Calculated properties

pristine RuAl (110) facet, B atom (bonded to 3 H, and to 2 Ru and Al of the surface) of intact adsorbed BH3, coverage = 1.00/nm2 by PBEsol ΔSCF on r²SCAN+rVV10 geometries (remark: its lab check passed, but had no case like this; partly dissociated, with a bond stretched by over 18%) -> core-level B 1s binding energy (from the Fermi level, calibrated to one measured line) 189.11 eV
W(110) (clean surface), reaction [C5H7O2]* + MoOF4 → F* + [C5H7O2]MoOF3* at a full inhibitor layer of acetylacetone (enol) (bound by Hacac → C5H7O2* + ½ H2; 2.7 per nm²), A = 1.48 nm², P = 10 Pa by transition-state theory on optB88-vdW//r²SCAN+rVV10 (remark: not checked against measurements; an unconfirmed saddle; the adsorbed precursor is ionized, so this holds only at about one per cell; the product can fall back, so it assumes a further step that takes 1 s; with estimated vibrations) -> log10 of the net rate per site in s⁻¹, ignoring competing reactions (250 °C) -13.0, log10 of the net rate per site in s⁻¹, ignoring competing reactions (400 °C) -13.2, log10 of the net rate per site in s⁻¹, ignoring competing reactions (550 °C) -13.2
dissociation of adsorbed CH3NH2 into adsorbed CH2NH2 and H on Mo(321) by r²SCAN+rVV10//rev-vdW-DF2 (remark: not checked against measurements) -> reaction energy (each species adsorbed separately) -0.86 eV
SrAu2Sn2 [P4/nmm, no. 129], r2SCAN lattice parameters and atomic positions by HSE06 -> ballistic conductance per area (across the (001) plane) 0.358 ×10¹⁵ S/m², ballistic conductance per area (across the (100) plane) 0.515 ×10¹⁵ S/m², ballistic conductance per area (across the (110) plane) 0.501 ×10¹⁵ S/m², ballistic conductance per area (across the (101) plane) 0.507 ×10¹⁵ S/m², ballistic conductance per area (across the (111) plane) 0.496 ×10¹⁵ S/m²
gas-phase dissociative electron attachment e⁻ + n-C5H12 → CH3CH2CH2CH2CH2⁻ + H, parent molecule: pentane by B2GP-PLYP-D3(BJ)//ωB97X-D3(BJ) (remark: not checked against measurements) -> thermochemical threshold energy at 0 K 4.33 eV
amorphous InGaZnO_x (In/Ga/Zn molar ratio 2/1/2), Ga atom (neighbours O at 1.82, 1.86 and 1.89 Å; nearest metal Zn at 2.57 Å; 4.32 Å from the defect) with the most spin in its sphere at an O vacancy holding one H (charge 0; as H on metal; the missing O was bonded to 2 In and 2 Zn; nearest metals Zn at 1.9 Å, In at 2.1 Å, In at 2.3 Å, Zn at 2.4 Å and Ga at 2.7 Å) by HSE06 on r²SCAN geometries (remark: not checked against measurements; a learned potential made the glass; it may ionize in a larger cell; this method's Ga and In couplings were 30 to 70% too small in two measured radicals; the isotropic part lacks core polarization; this form is never the stable one in HSE06) -> isotropic ⁶⁹Ga hyperfine coupling 2587 MHz, principal ⁶⁹Ga hyperfine value (smallest in size) 2509 MHz, principal ⁶⁹Ga hyperfine value (middle in size) 2511 MHz, principal ⁶⁹Ga hyperfine value (largest in size) 2741 MHz
Co [P6_3/mmc, no. 194], decohesion at a (0001) layer of interstitial hydrogen atoms, H coverage 9.56 atoms nm⁻² or 1 per 2 primitive 1×1 cells, no net cell charge, cleavage through a 1.98 Å interlayer gap by PBEsol -> rigid separation energy (at a rigid opening of 2.2 Å) 4.062 J/m², rigid separation energy (rigidly separated, far apart) 4.284 J/m²
tantalum-doped 2H-MoS2 (P63/mmc) at a doping concentration of 2.3×10²¹ cm⁻³ (12.5% of Mo sites), layered bulk, neutral dopants in a periodic supercell, undoped r2SCAN+rVV10 lattice parameters, without SOC by HSE06 on r²SCAN+rVV10 geometries (remark: not checked against measurements) -> shift on doping of the lowest level into which the conduction band edge splits 0.073 eV, spectral weight of the lowest level into which the conduction band edge splits 70 %, shift on doping of the second-lowest level into which the conduction band edge splits 0.190 eV, spectral weight of the second-lowest level into which the conduction band edge splits 20 %